Calculated properties

Compound; Case; Functional; Remark; ΔEB(O 1s) with respect to the pristine-film O average [eV]
a-InGaZnO₄; "O atom (of a hydroxyl; neighbours Ga at 1.89 Å (which has 5 O), In at 2.08 Å (5 O); H at 1.013 Å; 1.01 Å from the defect) at interstitial H (charge +1; as a hydroxyl; nearest metals Ga at 2.5 Å, In at 2.6 Å, In at 2.7 Å, In at 2.9 Å and Ga at 2.9 Å)"; LAK ΔSCF on r2SCAN geometries; "a learned potential made the glass; includes a lasting rearrangement of the glass; without the cell's charged background, about 0.2 eV higher per unit of positive charge"; 1.08